compound  system  method  remark  result
OH-terminated amorphous Al2O3 (7.2 OH nm⁻²)  surface Al atom (bonded to 4 O; 3.0 Å below the adsorbate-free surface's top heavy atom) beside reacted Zr(NEtMe)4 (turned into C12H33N4Zr (with H from the slab, on O)), coverage 0.45 per nm²  HSE06 ΔSCF on r²SCAN+rVV10 geometries  its lab check passed, but had no case like this; one small patch, and a learned potential made the glass; the surface is metastable, as it has a lower form; its calibration, in a metal, may not carry over; other products may be lower  Al 2p3/2 core ionization energy (relative to the vacuum level of the surface with no adsorbate, calibrated using one experimental peak) 79.25 eV
bare (111)-oriented aluminum surface  surface Al atom (bonded to 9 Al, and to C of the adsorbate; 0.1 Å above the adsorbate-free surface's top heavy atom) beside reacted hexafluorobutadiene (split into 2 × F (on Al) and C4F4 (on Al)), coverage 0.91 per nm²  PBEsol ΔSCF on r²SCAN+rVV10 geometries  its lab check passed, but had no case like this; other products may be lower  Al 2p3/2 binding energy (referenced to the Fermi level, calibrated to one measured line) 72.81 eV; Al 2p3/2 relative binding energy (substrate line set to zero) 0.16 eV
AlN(10-10), with one F on each top Al and one H on each top N  surface Al atom (bonded to F and 3 N, and to N of the adsorbate; 1.2 Å below the adsorbate-free surface's top heavy atom) beside intact adsorbed Hf(NMe2)4, coverage 1.08 per nm²  HSE06 ΔSCF on r²SCAN+rVV10 geometries  its lab check passed, but had no case like this; its calibration, in a metal, may not carry over  Al 2p3/2 core ionization energy (relative to the vacuum level of the surface with no adsorbate, calibrated using one experimental peak) 80.84 eV
Si0.5Ge0.5(100)-(2×1) slab whose dimer atoms each carry one H  Al atom (in C6H18AlN3; bonded to 3 N, and to Ge of the surface) of reacted Al(NMe2)3 (inserted into a surface Ge-Si bond), coverage 0.82 per nm²  HSE06 ΔSCF on r²SCAN+rVV10 geometries  its lab check passed, but had no case like this; one random arrangement of the alloy; its calibration, in a metal, may not carry over; other products may be lower  Al 2p3/2 core ionization energy (relative to the vacuum level of the surface with no adsorbate, calibrated using one experimental peak) 77.59 eV